Compound & Symmetry & Case & Functional & Remark & Result \\
\hline
Janus SnSSe & - & at 1 GPa & PBE+D3(BJ) & without LO-TO splitting & highest zone-center phonon 308 cm⁻¹ \\
LiNbO3-type FeInO$_3$ & - & +2% biaxial strain in the (11-20) plane & PBEsol & not the ground state; doubtful & energy relative to the unstrained cell 5.246 meV/atom; mean in-plane stress, positive in tension 3.843 GPa \\
Hf4ZrW3C8 & Cm & -1.2% biaxial strain in the (001) plane & PBEsol & - & longest distance from W to its first shell of neighbours 2.371 Å; strain normal to the (001) plane 0.813 % \\
NaAlGe & F-43m & - & PBEsol & - & lowest optical phonon at the zone centre (negative if imaginary) 237.1 cm⁻¹ \\
GeSi5 & C2/m & -1% uniaxial strain along [010] & PBEsol & - & lattice constant a 20.17 Å; lattice constant b 3.840 Å; lattice constant c 6.721 Å; density 2.886 g/cm³; mean distance to the nearest neighbour 2.355 Å; shortest distance from Si to its first shell of neighbours 2.345 Å \\
NbWVSi6 & Fmm2 & - & rev-vdW-DF2 & - & volume 14 Å³ per atom \\
monoclinic Zn$_3$CdMg$_2$O$_6$ & Cm & +1% biaxial strain in the (001) plane & PBE & doubtful: the differences between the cells may be largely numerical noise or rounding & electron effective mass 0.20 electron masses \\
monoclinic ordered CuIn$_{0.5}$Al$_{0.5}$O$_2$ & P2/m & -2.4% biaxial strain in the (001) plane & HSE06 & - & calculated smallest direct gap 2.543 eV \\